Calculated properties

- Rh (Fm-3m), neutral Rh vacancy, 27-atom cell, from the pure elements: DFT-PBEsol E$_{f}$ 2.39 eV; vs measured: Rh (Fm-3m): vacancy formation energy 1.71 eV
- monoclinic HfO$_{2}$ (P2$_{1}$/c, monoclinic), neutral O interstitial, 24-atom simulation cell, O-rich chemical potentials: DFT-PBE (remark: doubtful: it includes the strain energy of another functional's geometry) E$_{f}$ 1.97 eV
- ilmenite-type LiTaO$_{3}$, neutral Li interstitial, 40-atom supercell, elemental reference states: DFT-PBEsol (remark: doubtful: it includes the strain energy of another functional's geometry) E$_{f}$ -0.01 eV
- GaP (gallium phosphide) (R$\bar{3}$m, rhombohedral), neutral Ga-on-P antisite defect, 28-atom supercell at +0.75% equibiaxial strain parallel to (0001), Ga-rich growth conditions: optB88-vdW (remark: doubtful: it includes the strain energy of another functional's geometry) E$_{f}$ 1.23 eV